Formula, Case, Functional, Remark, ⟨d(B–N)⟩ over 3 N neighbors of the defect B [Å]
wurtzite GaN, "B_Ga–In_Ga, C1 geometry, q = 0", PBEsol at r²SCAN's lattice, "the defect has a further local mode, which wasn't calculated", 1.644